Calculated properties

BN (boron nitride) (space group F-43m), In on B's site at the coherent twin boundary on (111), rotational twin, charge state 0
functional: r²SCAN
Bader charge of In (on the site nearest the fault plane): 1.68 e
distance from In to its nearest atom (on the site nearest the fault plane): 1.91 Å
Bader charge of In (far from the fault): 1.68 e
distance from In to its nearest atom (far from the fault): 1.913 Å
relaxation volume (far from the fault): 15.9 Å³

Ru_Hf in a-Hf<sub>41</sub>Si<sub>11</sub>N<sub>48</sub>, averaged over the different sites
functional: PBEsol on r2SCAN geometries
remark: not checked against measurements; a learned potential made the glass
substitution energy (against bulk Ru and bulk Hf): 3.64 eV

tetragonal rutile tin(IV) oxide, F<sub>O</sub>-V<sub>O</sub>, defect charge of +1
functional: r²SCAN
remark: such values missed their lab check, which had only other elements
initial-state Sn 3d binding-energy shift from the perfect crystal (mean over 2 atoms 1.6 Å from the defect's centre): 0.72 eV
initial-state Sn 3d binding-energy shift from the perfect crystal (one atom 3.5 Å from the defect's centre): 0.43 eV
initial-state Sn 3d binding-energy shift from the perfect crystal (one atom 3.6 Å from the defect's centre): 0.81 eV

reaction Si(CH3)(OC(CF3)(CHC(CF3)(O)))* → hfac* + SiCH3* on Ru(0001), hfac: hexafluoroacetylacetonate
functional: harmonic transition-state theory on optB88-vdW//rev-vdW-DF2
remark: the same calculation in rev-vdW-DF2 missed its lab check on barriers
log10 of the forward rate constant in s⁻¹ (200 °C): 9.7
log10 of the forward rate constant in s⁻¹ (300 °C): 10.3
log10 of the forward rate constant in s⁻¹ (400 °C): 10.6
log10 of the backward rate constant in s⁻¹ (300 °C, per site at unit coverages): 10.0

unimolecular gas-phase decomposition of In(NH<sub>2</sub>) to In + NH<sub>2</sub>
functional: CCSD(T)//ωB97X-D3(BJ)
remark: not checked against measurements
bond dissociation energy at 0 K: 3.06 eV

amorphous InGaZnO_x (In/Ga/Zn molar ratio 5/1/3), Zn atom (bonded to 4 O; to 5 O without the defect; 2.24 Å from the defect) at an O vacancy (charge 0; the missing O was bonded to 2 In and 1 Zn; nearest metals In at 1.4 Å, In at 2.1 Å, Zn at 2.2 Å, In at 3.2 Å and Zn at 3.3 Å)
functional: LAK on r2SCAN geometries
remark: such values missed their lab check; a learned potential made the glass
quadrupole coupling C_Q of ⁶⁷Zn: -26.0 MHz

shorted metal-ferroelectric-metal structure of Pca2_1 Hf<sub>0.5</sub>Zr<sub>0.5</sub>O<sub>2</sub>(001) with Ti-terminated TiN(111) as top and bottom electrodes, 8 cation planes thick, ordered alloy, at -2% biaxial strain, rock-salt TiN strained to fit the film, abrupt single-domain model, polarization counted from cubic fluorite
functional: LDA on r2SCAN+rVV10 geometries
remark: not checked against measurements
out-of-plane electric field in the film (negative if it opposes the polarization): -1.8 MV/cm

the second transition state in the aqueous cleavage of the Si-O bond of SiF-O at a corner of the cage Si4O6, whose other corners bear H (a cluster model of SiO2) by acid hydrolysis with H3O⁺, 3 further explicit waters, etchant at 1 mol/L, associative path; at this point: Si-O forms and H transfer
functional: B3LYP-D4/C-PCM
Si-O distance (bond to the leaving group): 1.735 Å
magnitude of the imaginary frequency: 35 cm-1
Si-O distance (forming bond): 3.052 Å
angle between the forming bond and the bond to the leaving group: 87 degrees

hydroxylated α-cristobalite SiO<sub>2</sub>(101) (4.9 OH/nm², single silanols), etch step (*O)3SiF + MeOH(g) → (*O)2SiF(OCH3) + *OH (MeOH breaking the Si-O back bond), periodic slab with a lateral area of 1.63 nm²
functional: RPBE//r2SCAN+rVV10
remark: not checked against measurements
adsorption energy before reaction (negative if bound): -0.35 eV
reaction energy (from the separated reactants to the product): 1.31 eV
reaction energy (from the separated reactants to the product, at the best site found): 0.45 eV

gas-phase reaction Y(iPr-amd)3 → Y(iPr-amd)2 + iPr-amd, iPr-amd: N,N'-diisopropylacetamidinato
functional: PBE0-D3(BJ)
remark: not checked against measurements; the functionals disagree widely
bond dissociation enthalpy at 298 K: 480.4 kJ/mol
reaction entropy at 298 K and 1 bar: 234 J/(mol K)

3R-moly disulfide (space group R3m), point defect Ni<sub>i</sub>
functional: DD-RSH-CAM
remark: a lower state may be missing; a charge may not be stable; this method missed its lab check on levels
zero phonon line (hole capture at charge +1): 0.89 eV
relaxation energy (hole capture at charge +1): 1.06 eV

Ga-Zn-O in the amorphous phase (Ga:Zn at. ratio 1:1), Zn atom (bonded to 5 O; 2.91 Å from the defect) at an O vacancy holding one H (charge +1; as H on metal; the missing O was bonded to 2 Ga and 2 Zn; nearest metals Zn at 1.6 Å, Zn at 1.9 Å, Ga at 3.1 Å, Zn at 3.1 Å and Ga at 3.2 Å)
functional: HSE06 on r2SCAN geometries
remark: such values missed their lab check; a learned potential made the glass; includes a lasting rearrangement of the glass
quadrupole coupling C_Q of ⁶⁷Zn: -17.0 MHz